Simulation summary

amorphous 48SnO<sub>2</sub>-34ZnO-18WO<sub>3</sub> (mol%) by r2SCAN+rVV10 (remark: a learned potential made the glass; this method failed its lab check; its conductivities tend to be low) → Allen-Feldman thermal conductivity at 300 K 0.697 W/(m·K), D<sub>th</sub> at 300 K 0.287 mm²/s
amorphous 56SiO<sub>2</sub>-34.1CaO-9.9P<sub>2</sub>O<sub>5</sub> (mol%) by r2SCAN+rVV10 (remark: a learned potential made the glass; this method failed its lab check; its conductivities tend to be low) → Allen-Feldman thermal conductivity at 300 K 0.731 W/(m·K), D<sub>th</sub> at 300 K 0.388 mm²/s